compound  space group  system  method  result  measured
β-chromium oxide hydroxide  Pmn2<sub>1</sub>  -  r²SCAN+U  crystal density 4.51 g/cm3; energy relative to competing phases -27 meV atom⁻¹  CrO(OH) (bracewellite, Pnma): density = 4.286 g/cm³ (X-ray density)
MnSr<sub>4</sub>O<sub>5</sub>  P2<sub>1</sub>/m  -  r2SCAN  crystal density 4.95 g/cm3; energy relative to competing phases 64 meV atom⁻¹; energy of cohesion 5.19 eV/atom  -
Li3Mg2Cr3O8  F222  -  r²SCAN+U  crystal density 4.18 g/cm3; energy relative to competing phases 9 meV atom⁻¹  -
LuIrSn  P-62m  -  r2SCAN  crystal density 13.31 g/cm3; energy relative to competing phases -88 meV atom⁻¹; energy of cohesion 5.79 eV/atom; density of states at the Fermi level 0.56 per eV per atom  -
potassium hexachloromanganate(IV)  Fm-3m  -  r²SCAN+U+rVV10  crystal density 2.62 g/cm3; energy relative to competing phases -38 meV atom⁻¹  density = 2.56 g/cm³ (K2PtCl6 type, powder, X-ray density)
Na3Co3Ge2O10  C2/m  -  r2SCAN  crystal density 4.81 g/cm3; energy relative to competing phases 19 meV atom⁻¹; energy of cohesion 4.69 eV/atom  -
NaSb  P21/c  -  r²SCAN+rVV10  crystal density 4.12 g/cm3; energy relative to competing phases -31 meV atom⁻¹; energy of cohesion 2.40 eV/atom  density = 4.03 g/cm³ (monoclinic, calculated from crystal structure)
Cu<sub>4</sub>Bi<sub>5</sub>S<sub>10</sub>  C2/m  -  PBE  crystal density 6.30 g/cm3; energy relative to competing phases 6 meV atom⁻¹; energy of cohesion 3.31 eV/atom; density of states at the Fermi level 0.41 per eV per atom  density = 6.39 g/cm³ (single crystal, X-ray density, X-ray diffraction)
SnCo<sub>2</sub>Sc<sub>2</sub>  P4/mbm  spin-unpolarized  r2SCAN  crystal density 6.48 g/cm3; energy of cohesion 4.41 eV/atom; density of states at the Fermi level 0.762 per eV per atom  -
Pb<sub>2</sub>Cs<sub>3</sub>F<sub>11</sub>  I4/mmm  -  r2SCAN  crystal density 4.71 g/cm3; energy relative to competing phases 15 meV atom⁻¹; energy of cohesion 3.63 eV/atom  -
TiLiP<sub>2</sub>S<sub>6</sub>  P312  -  r²SCAN+rVV10  crystal density 2.56 g/cm3; energy relative to competing phases 34 meV atom⁻¹; energy of cohesion 4.04 eV/atom  -
NiSrF<sub>6</sub>  R-3  -  r²SCAN+U  crystal density 4.03 g/cm3; energy relative to competing phases 35 meV atom⁻¹  -
TcBaPF  P4/nmm  -  r2SCAN  crystal density 5.88 g/cm3; energy relative to competing phases 52 meV atom⁻¹; energy of cohesion 5.24 eV/atom; density of states at the Fermi level 0.55 per eV per atom  -
cubic perovskite cesium calcium fluoride  Pm-3m  -  r²SCAN+rVV10  crystal density 4.22 g/cm3; energy of cohesion 4.92 eV/atom  -
zinc silicate  I-42d  -  r2SCAN  crystal density 4.67 g/cm3; energy relative to competing phases 15 meV atom⁻¹; energy of cohesion 4.96 eV/atom  Zn2SiO4 (willemite, R-3): density = 3.9 g/cm³
CdAu<sub>2</sub>Sm<sub>2</sub>  P4/mbm  -  r2SCAN  crystal density 10.98 g/cm3; energy relative to competing phases 2 meV atom⁻¹; density of states at the Fermi level 0.75 per eV per atom  -
EuLa<sub>3</sub>O<sub>4</sub>Se<sub>2</sub>  Pm  -  r2SCAN  crystal density 6.46 g/cm3; energy relative to competing phases 13 meV atom⁻¹; energy of cohesion 6.27 eV/atom; density of states at the Fermi level 0.52 per eV per atom  -
Sn<sub>4</sub>BaCs<sub>2</sub>  P2<sub>1</sub>/m  -  PBE  crystal density 4.34 g/cm3; energy of cohesion 2.66 eV/atom  -
UPa<sub>3</sub>  I4/mmm  -  PBE  crystal density 16.32 g/cm3; energy relative to competing phases 89 meV atom⁻¹; energy of cohesion 6.69 eV/atom; density of states at the Fermi level 3.09 per eV per atom  -
cobalt dichloride  P2<sub>1</sub>/c  -  r²SCAN+rVV10  crystal density 3.94 g/cm3; energy relative to competing phases 141 meV atom⁻¹; energy of cohesion 3.47 eV/atom  CoCl2 (R-3m): cohesive energy = 3.47 eV per atom; CoCl2 (hexagonal, R-3m): density = 3.356 g/cm³ (298 K)
Ti$_6$MoIr  Pm-3  -  r2SCAN  crystal density 7.46 g/cm3; energy relative to competing phases 102 meV atom⁻¹; energy of cohesion 5.35 eV/atom; density of states at the Fermi level 1.60 per eV per atom  -
MoCrTl<sub>3</sub>Cl<sub>9</sub>  R3m  -  r2SCAN  crystal density 4.83 g/cm3; energy of cohesion 3.25 eV/atom  -
AgCsF<sub>5</sub>  P2<sub>1</sub>  -  r2SCAN  crystal density 4.38 g/cm3; energy of cohesion 2.81 eV/atom  -
PdSrGe  P2<sub>1</sub>3  -  PBE  crystal density 5.92 g/cm3; energy relative to competing phases -13 meV atom⁻¹; energy of cohesion 3.76 eV/atom; density of states at the Fermi level 0.23 per eV per atom  -